- K4Be4AsP3 (space group Imm2): DFT (r2SCAN) min. optical phonon freq. at Γ (imag. as negative) 82.13 1/cm
- orthorhombic Ti₂Pb (space group Cmcm): optB88-vdW density of states N(E) averaged over approximately EF ± 0.2 eV 1.242 states/eV per atom